crystal  space group  theory  remark  magnetization M [Bohr magnetons per atom]
Tl2CdO2  P-3m1  DFT-HSE06  -  0.00
Ho2CuSb4  C2/m  r2SCAN+rVV10  4f moments left out  0.00
ScSI  Pmmn  rev-vdW-DF2  -  0.00
Mg2ZrTl  P4/mmm  DFT-r2SCAN  the magnetic order is undecided  0.00
Na4H3  R-3m  r2SCAN+rVV10  -  0.00
Au2BeGaPb  P4/nmm  DFT-r2SCAN  -  0.00
CaCu2Si  P63/mmc  DFT-PBEsol  -  0.00
NaBiNb2S4  R-3m  DFT (LDA)  -  0.00